Computed values

baddeleyite-type HfO₂, rhenium at the hafnium position (Re_Hf), total spin moment of 2 μB in the +1 charge state and 3 μB in the 0 charge state; DFT-r2SCAN (remark: a lower electronic state was found; such values missed their lab check); PL band width W(0 K) for electron capture by the +1 state 0.54 eV